Simulation summary

At the r²SCAN level, HfZrC (C2/m) shows a bulk modulus B of 130 GPa.
According to r²SCAN, Ba2AlGe2 (C2/m) has a bulk modulus B of 23 GPa.
According to r²SCAN, ZnIn2SnP4 (I-42m) has a bulk modulus B of 71 GPa.
According to r²SCAN, TiPtZn2 (Cmcm) has a bulk modulus B of 145 GPa.